When monoclinic Ni2BiSbAsP (space group P2_1) is calculated with MS-PBEl (remark: doubtful: it includes the strain energy of another functional's geometry), the energy of mixing from Ni2BiSbAs2 and Ni2BiSbP2 in the P21 structure is 9.905 meV/atom.
We ran PBEsol on chalcopyrite cadmium germanium diarsenide and found that its calculated gap between filled and empty levels is 0.019 eV.
When a (010)-oriented orthorhombic CsHg2GaSe4 surface (space group I222) (12.4 Å film) is calculated with LDA, the ionization potential is 5.5 eV.
When a neutral Sb vacancy (site 3 of 5) in Ga3Al3PSb5 (space group Pmm2) (24-atom cell, from the pure elements) is calculated with r2SCAN, the formation energy is 3.1 eV.
We ran MACE-MPA-0 (machine-learned potential) on orthorhombic CrFePd5Pt (space group Amm2) and found that its volume is 15 Å³/atom.
We ran r2SCAN+rVV10 on a (010)-oriented orthorhombic MnBiO4 surface (space group Cmmm) (6.7 Å film) and found that its density of states within about 0.2 eV of the Fermi level is 0.265 states/eV per atom, its spin polarisation near the Fermi level is 26.28 % and its largest spin moment on one atom is 2.777 μB.
When tetragonal HfZrCN (space group I-4m2) is calculated with PBEsol, the formation energy is -1.5 eV/atom.
We ran r2SCAN+D3(BJ) on orthorhombic TaNb2WO8 (space group Imm2) and found that its density is 7.836 g/cm³, its mean distance to the nearest neighbour is 2.030 Å, its lattice constant a is 2.912 Å, its lattice constant b is 19.36 Å, its lattice constant c is 5.102 Å and its mean distance from O to its 3 nearest neighbours is 2.062 Å.
When rhombohedral Co2NiCu (space group R3m) is calculated with PBEsol, the longitudinal speed of sound in a polycrystal is 6.100 km/s, the transverse speed of sound in a polycrystal is 3.259 km/s and the elastic Debye temperature is 493.4 K.
We ran HSE06 on orthorhombic SnGeTe2 (space group Cmcm) (remark: doubtful: it includes the strain energy of another functional's geometry) and found that its formation energy is -0.1 eV/atom.
We ran PBEsol on rhombohedral Y3RuO6 (space group R-3) and found that its lattice constant a is 9.683 Å and its lattice constant c is 9.425 Å.
We ran PET-OMat-S (machine-learned potential) on a neutral Y vacancy (next to 3 S and 3 Te) in triclinic Y3Te2S2 (space group P-1) (35-atom cell, from the pure elements) and found that its formation energy is 2.7 eV.